We ran PBEsol on the band of the O-H stretch of weakly hydrogen-bonded OH bonded to Si (the lower in wavenumber of 2 such; one mode per cell) at the reacting site before the step Al-O-H* + HfCl4 → Al-O-HfCl3* + HCl (earlier: AlMe3 monomer binds at O-H and loses Me as CH4, then H2O replaces the grafted group's Me with OH, releasing CH4 (twice)) on α-cristobalite SiO2(101) with 4.9 single silanols per nm² (1.6 nm² cell) (remark: not checked against measurements) and found that its infrared intensity (per cell, field normal to the surface) is 13 km/mol.